Simulation summary

PET-OMat-S (machine-learned potential) predicts that Co3RuSi8 (space group C2/m, no. 12) has a volume of 13.6 Å³/atom.

CHGNet 0.3.0 (machine-learned potential) predicts that WRuO5 (space group Amm2, no. 38) (+0.75% biaxial strain in the (010) plane) has a volume of 13.6 Å³/atom.